First-principles data

Task: estimate the r2SCAN+rVV10 result for Ta2Se3S6 (space group P-1).
Answer: theoretical bandgap 0.75 eV